Calculations on Nb3HfSi2Ge2 (Pm) ([001], [010] shear strain component = +2.4%) with r2SCAN yield a density of states within about 0.2 eV of the Fermi energy of 0.521 states/eV per atom, an E_strain of 3.625 meV atom⁻¹ and a shearing stress of 2.979 GPa.